{"compound": "Ti(CH3CH(CH2)O)(CH3CH(CH3)O) adsorbed on Si/Ti-terminated C54-TiSi2(131) (axes a < b < c)", "method": "r²SCAN+rVV10//rev-vdW-DF2", "remark": "the same calculation in rev-vdW-DF2 missed its lab check", "formation energy referenced to solid Ti and gas-phase CH₄, H₂O and H₂ [eV]": -0.24}
{"compound": "amorphous indium gallium oxide (In:Ga = 1:2 in atomic ratio) with interstitial chlorine", "system": "at a site where it rests at charge -1 as a chloride ion, with Cl bonded to Ga at 2.46 Å, Ga at 2.47 Å, In at 2.88 Å, Fermi level at the conduction band minimum, against ½Cl2", "method": "r²SCAN", "remark": "a learned potential made the glass; not checked against measurements; one site in one model; includes a lasting rearrangement of the glass", "E_form, charge state -1 [eV]": -0.91}
{"compound": "Al(CH₃)₂Cl₂* on Al-terminated Al₃Ti(110)", "method": "r²SCAN+rVV10//rev-vdW-DF2", "remark": "the same calculation in rev-vdW-DF2 missed its lab check", "formation energy referenced to solid Al and gas-phase CH₄, HCl and H₂ [eV]": -2.46}
{"compound": "CHCHCC* on Cu(111)", "method": "r²SCAN+rVV10//rev-vdW-DF2", "remark": "the same calculation in rev-vdW-DF2 missed its lab check", "formation energy relative to CH₄(g) and H₂(g) [eV]": 7.05}
{"compound": "CH₃NHC* on Ir(111)", "method": "optB88-vdW//rev-vdW-DF2", "remark": "the same calculation in rev-vdW-DF2 missed its lab check", "E_f [CH₄(g)/NH₃(g)/H₂(g) reference] [eV]": 1.20}
{"compound": "Ti(N(CH3)2)2CpN adsorbed on N/Ti-terminated TiN(100)", "method": "rev-vdW-DF2", "remark": "this method missed its lab check", "formation energy referenced to solid Ti and gas-phase CH₄, NH₃ and H₂ [eV]": 6.05}
{"compound": "Mo(N(CH₃)₂) adsorbed on Si-terminated Mo₃Si(110)", "method": "rev-vdW-DF2", "remark": "this method missed its lab check", "formation energy referenced to solid Mo and gas-phase CH₄, NH₃ and H₂ [eV]": 1.71}
{"compound": "cyclo[C(CHCH3)CHCHCHCHCH] adsorbed on Mo(111)", "method": "optB88-vdW//rev-vdW-DF2", "remark": "the same calculation in rev-vdW-DF2 missed its lab check", "formation energy relative to CH₄(g) and H₂(g) [eV]": 5.51}
{"compound": "one added water molecule (whole or as two hydroxyls) in amorphous In-Ga-Zn oxide (In:Ga:Zn = 3:1:2)", "system": "at a site beside a void where it rests at charge 0 as two hydroxyls, with O bonded to Zn at 1.97 Å, Zn at 2.04 Å, In at 2.34 Å, and O bonded to Zn at 1.95 Å, Zn at 2.16 Å, In at 2.28 Å, Fermi level at the conduction band minimum, against water vapour", "method": "HISS", "remark": "a learned potential made the glass; not checked against measurements, and a related check on crystals missed; without dispersion; one site in one model", "E_form, charge state 0 [eV]": -0.29}
{"compound": "substitutional nitrogen impurity (N_O) in amorphous InGaZnO₄ prepared by melt quenching at 270 K/ps", "system": "O site, host distances d(O–Ga) = 1.87, 1.92 Å, d(O–In) = 2.18 Å, d(O–Zn) = 2.22 Å, EF = E_CBM, μ = ½E(N₂) and ½E(O₂)", "method": "HSE06", "remark": "a learned potential made the glass; not checked against measurements, and a related check on crystals missed; one site in one model; may include the glass's own relaxation", "E_form, charge state +1 [eV]": 5.67, "E_form, charge state -1 [eV]": 3.86}
{"compound": "SiOCH₃* on Si-terminated NbSi₂(101̄2)", "method": "RPBE//rev-vdW-DF2", "remark": "the same calculation in rev-vdW-DF2 missed its lab check", "formation energy w.r.t. CH₄(g) + H₂O(g) + SiH₄(g) + H₂(g) [eV]": 0.20}
{"compound": "SiI adsorbed on Si-terminated MnP-type RhSi(011) (axes b < a < c)", "method": "RPBE//rev-vdW-DF2", "remark": "the same calculation in rev-vdW-DF2 missed its lab check; some starts fell apart, so it may be short-lived", "E_f [SiH₄(g)/HI(g)/H₂(g) reference] [eV]": -1.23}
{"compound": "Ni(cyclo[CCHCHCHCH]) adsorbed on Al/Ni-terminated NiAl(110) precovered with 3.2 I per nm²", "system": "slab area 0.94 × 10⁻¹⁴ cm² per cell", "method": "RPBE//rev-vdW-DF2", "remark": "the same calculation in rev-vdW-DF2 missed its lab check on clean surfaces", "formation energy relative to Ni(s), CH₄(g) and H₂(g) [eV]": 7.91}
{"compound": "Ta(CH₃O)₂N(ads) on nitrogen-terminated ε-TaN(101̄1)", "method": "rev-vdW-DF2", "remark": "this method missed its lab check", "formation energy with Ta(s), CH₄(g), H₂O(g), NH₃(g) and H₂(g) as reference species [eV]": -2.96}
{"compound": "interstitial H near the interface of Hf₀.₅Zr₀.₅O₂/SiO₂ on Si(001)", "system": "6.5 Å into the Si from interface 1, the upper (001) face of Si against SiO2, bonded to 2 Si at charge +1, bonded to 1 Si at charge -1, Fermi level at the VBM of Si, against H2 molecules", "method": "HSE06", "remark": "one site in one model; its depth differs with its charge; not checked against measurements", "E_form(q = +1) [eV]": 0.83}
{"compound": "Hf(NH₃)Cl₂ adsorbed on the Hf/N-terminated HfN(100) surface", "method": "RPBE//rev-vdW-DF2", "remark": "the same calculation in rev-vdW-DF2 missed its lab check; the program warned about an electronic state", "formation energy referenced to solid Hf and gas-phase HCl, NH₃ and H₂ [eV]": -4.04}